First-principles data

[r²SCAN] SrRh6B4 (space group P6/mmm): number of electrons in occupied 4d states per Rh atom = 8.2, centroid of the occupied Rh 4d PDOS (EF = 0) = -2.55 eV, number of electrons in occupied 2p states per B atom = 2.3, centroid of the occupied B 2p PDOS (EF = 0) = -3.92 eV
[r²SCAN+rVV10] Sr4As2N (space group I4/mmm): number of electrons in occupied 4s states per As atom = 1.8, centroid of the occupied As 4s PDOS (EF = 0) = -8.92 eV, number of electrons in occupied 4p states per As atom = 4.8, centroid of the occupied As 4p PDOS (EF = 0) = -0.78 eV, number of electrons in occupied 2p states per N atom = 4.6, centroid of the occupied N 2p PDOS (EF = 0) = -1.32 eV
[r²SCAN] NdCu9Al2 (space group I41/amd): number of electrons in occupied 5d states per Nd atom = 2.4, centroid of the occupied Nd 5d PDOS (EF = 0) = -2.48 eV, number of electrons in occupied 3d states per Cu atom = 9.7, centroid of the occupied Cu 3d PDOS (EF = 0) = -3.28 eV, number of electrons in occupied 3p states per Al atom = 2.8, centroid of the occupied Al 3p PDOS (EF = 0) = -3.61 eV
[r²SCAN] V8CN2 (space group C2/m): number of electrons in occupied 3d states per V atom = 3.8, centroid of the occupied V 3d PDOS (EF = 0) = -2.10 eV, number of electrons in occupied 2p states per C atom = 3.4, centroid of the occupied C 2p PDOS (EF = 0) = -4.59 eV, number of electrons in occupied 2p states per N atom = 4.1, centroid of the occupied N 2p PDOS (EF = 0) = -6.16 eV
[r²SCAN+U] Ca2CrSbO6 (space group P21/c): number of electrons in occupied 2p states per O atom = 5.2, oxygen 2p band centre (filled states only, valence band top at zero) = -3.05 eV
[r²SCAN] Ca2Ag5F12 (space group P-1): number of electrons in occupied 4d states per Ag atom = 9.6, silver 4d band centre (filled states only, valence band top at zero) = -2.24 eV, number of electrons in occupied 2p states per F atom = 5.7, fluorine 2p band centre (filled states only, valence band top at zero) = -3.67 eV
[r²SCAN] Mg5Al9 (space group R-3m): number of electrons in occupied 3p states per Al atom = 2.6, centroid of the occupied Al 3p PDOS (EF = 0) = -3.68 eV
[r²SCAN+U] Bi2NiCrO6 (space group P21/c): number of electrons in occupied 3d states per Cr atom = 4.0, centroid of the occupied Cr 3d PDOS (EF = 0) = -2.84 eV, number of electrons in occupied 2p states per O atom = 5.0, centroid of the occupied O 2p PDOS (EF = 0) = -3.49 eV
[r²SCAN] Ta2AuC (space group R-3m): number of electrons in occupied 5d states per Ta atom = 3.9, centroid of the occupied Ta 5d PDOS (EF = 0) = -3.58 eV, number of electrons in occupied 5d states per Au atom = 9.5, centroid of the occupied Au 5d PDOS (EF = 0) = -4.92 eV, number of electrons in occupied 2p states per C atom = 3.3, centroid of the occupied C 2p PDOS (EF = 0) = -5.28 eV
[r²SCAN+rVV10] K3Na3MgCl8 (space group R-3m): number of electrons in occupied 3p states per K atom = 6.0, potassium 3p band centre (filled states only, valence band top at zero) = -10.97 eV, number of electrons in occupied 3p states per Cl atom = 5.8, chlorine 3p band centre (filled states only, valence band top at zero) = -0.77 eV
[r²SCAN] alpha-BaAl2Ge2: number of electrons in occupied 5p states per Ba atom = 5.9, centroid of the occupied Ba 5p PDOS (EF = 0) = -14.16 eV, number of electrons in occupied 3p states per Al atom = 2.0, centroid of the occupied Al 3p PDOS (EF = 0) = -4.30 eV, number of electrons in occupied 4s states per Ge atom = 1.3, centroid of the occupied Ge 4s PDOS (EF = 0) = -8.87 eV
[r²SCAN] Mn2Fe (space group C2/c): number of electrons in occupied 3d states per Mn atom = 5.6, centroid of the occupied Mn 3d PDOS (EF = 0) = -3.09 eV, number of electrons in occupied 3d states per Fe atom = 6.8, centroid of the occupied Fe 3d PDOS (EF = 0) = -2.40 eV
[r²SCAN] Ir2InB2 (space group Fddd): number of electrons in occupied 2p states per B atom = 2.3, centroid of the occupied B 2p PDOS (EF = 0) = -5.04 eV
[r²SCAN] La4Al5Br2 (space group Cmmm): number of electrons in occupied 5d states per La atom = 2.1, centroid of the occupied La 5d PDOS (EF = 0) = -1.91 eV, number of electrons in occupied 4f states per La atom = 0.1, centroid of the occupied La 4f PDOS (EF = 0) = -1.77 eV, number of electrons in occupied 3p states per Al atom = 2.2, centroid of the occupied Al 3p PDOS (EF = 0) = -2.02 eV
[r²SCAN] Sc5Al2 (space group R-3m): number of electrons in occupied 3d states per Sc atom = 1.9, centroid of the occupied Sc 3d PDOS (EF = 0) = -1.19 eV, number of electrons in occupied 3p states per Al atom = 2.7, centroid of the occupied Al 3p PDOS (EF = 0) = -2.04 eV
[r²SCAN] Ag6TeF12 (space group R-3): number of electrons in occupied 2p states per F atom = 5.6, centroid of the occupied F 2p PDOS (EF = 0) = -4.44 eV
[r²SCAN] LaCu2GaSn (space group P4/nmm): number of electrons in occupied 5p states per Sn atom = 3.1, centroid of the occupied Sn 5p PDOS (EF = 0) = -2.59 eV
[r²SCAN] BaAgIn3 (space group I4mm): number of electrons in occupied 5p states per Ba atom = 6.0, centroid of the occupied Ba 5p PDOS (EF = 0) = -13.84 eV, number of electrons in occupied 4d states per Ag atom = 9.8, centroid of the occupied Ag 4d PDOS (EF = 0) = -5.05 eV, number of electrons in occupied 5s states per In atom = 1.3, centroid of the occupied In 5s PDOS (EF = 0) = -5.28 eV
[r²SCAN] Sc4NiCu2Al (space group R-3m): number of electrons in occupied 3d states per Sc atom = 1.9, centroid of the occupied Sc 3d PDOS (EF = 0) = -1.92 eV, number of electrons in occupied 3d states per Ni atom = 8.9, centroid of the occupied Ni 3d PDOS (EF = 0) = -2.11 eV, number of electrons in occupied 3d states per Cu atom = 9.7, centroid of the occupied Cu 3d PDOS (EF = 0) = -3.33 eV
[r²SCAN+rVV10] Tl2SrGeI6 (space group R3): number of electrons in occupied 5p states per I atom = 5.4, iodine 5p band centre (filled states only, valence band top at zero) = -1.50 eV
[r²SCAN+U] CsFeCl3·2H2O (space group Pcca): number of electrons in occupied 5p states per Cs atom = 6.0, cesium 5p band centre (filled states only, valence band top at zero) = -7.42 eV, number of electrons in occupied 3d states per Fe atom = 6.2, iron 3d band centre (filled states only, valence band top at zero) = -3.35 eV, number of electrons in occupied 2p states per O atom = 5.0, oxygen 2p band centre (filled states only, valence band top at zero) = -5.64 eV
[r²SCAN] Zr3FeZn (space group Fmmm): number of electrons in occupied 4d states per Zr atom = 3.2, centroid of the occupied Zr 4d PDOS (EF = 0) = -1.75 eV, number of electrons in occupied 3d states per Fe atom = 6.8, centroid of the occupied Fe 3d PDOS (EF = 0) = -2.23 eV, number of electrons in occupied 3d states per Zn atom = 9.9, centroid of the occupied Zn 3d PDOS (EF = 0) = -7.29 eV
[r²SCAN+rVV10] Ga2HfBr4Cl2 (space group C2/m): number of electrons in occupied 4s states per Ga atom = 2.0, gallium 4s band centre (filled states only, valence band top at zero) = -2.65 eV, number of electrons in occupied 4p states per Ga atom = 0.8, number of electrons in occupied 5d states per Hf atom = 2.5, number of electrons in occupied 4p states per Br atom = 5.3, bromine 4p band centre (filled states only, valence band top at zero) = -1.99 eV
[r²SCAN+U] ilmenite-type nickel titanium trioxide: number of electrons in occupied 3d states per Ni atom = 8.2, nickel 3d band centre (filled states only, valence band top at zero) = -2.41 eV, number of electrons in occupied 3d states per Ti atom = 1.9, titanium 3d band centre (filled states only, valence band top at zero) = -3.26 eV, number of electrons in occupied 2p states per O atom = 5.0, oxygen 2p band centre (filled states only, valence band top at zero) = -2.73 eV